crystal  case  method  Wiberg bond index (WBI) for Pt–N(ligand ring)  lowest Pt–O(H2O) WBI  Pt–H₂O Wiberg bond order (highest value)
[Pt(C₂H₃N₃)(H₂O)₃]²⁺(aq)  square planar, singlet, ligand bound by 1 ring N, protonated at ring N; ligand, in any protonation state: 1,2,4-triazole  ωB97M-V/SMD//B3LYP-D4 with no outer waters  0.52  0.31  0.38